Calculated properties

Rb2BaSnTe4 (space group P21212)
functional: r2SCAN+rVV10
density: 4.84 g/cm³
energy above competing phases: 6 meV/atom
cohesive energy: 3.33 eV/atom

monoclinic Cs3SrBiZrTe3 (space group #14)
functional: DFT-r2SCAN
density: 4.39 g/cm³
energy above competing phases: 113 meV/atom
cohesive energy: 3.23 eV/atom

monoclinic BiSbC3H6Te2Cl2 (space group #6)
functional: rev-vdW-DF2
density: 4.22 g/cm³
energy above competing phases: 35 meV/atom

orthorhombic KUS3 (space group #63)
functional: DFT-r2SCAN
density: 4.62 g/cm³
energy above competing phases: -14 meV/atom
cohesive energy: 4.68 eV/atom

tetragonal Sc2NbN3 (space group #139)
functional: DFT-r2SCAN
density: 5.65 g/cm³
energy above competing phases: 102 meV/atom
cohesive energy: 6.68 eV/atom
states at Fermi level: 0.27 per eV per atom

monoclinic Sr2RhCd (space group #11)
functional: DFT-r2SCAN
density: 5.40 g/cm³
energy above competing phases: 17 meV/atom
cohesive energy: 2.83 eV/atom
states at Fermi level: 0.42 per eV per atom

orthorhombic La2ZrS5 (space group #62)
functional: r2SCAN+rVV10
density: 5.02 g/cm³
energy above competing phases: -71 meV/atom
cohesive energy: 6.06 eV/atom
expt.: density 5.05 g/cm³

monoclinic ZnAl3GeN5 (space group #4)
functional: DFT-r2SCAN
density: 4.45 g/cm³
energy above competing phases: 10 meV/atom
cohesive energy: 5.11 eV/atom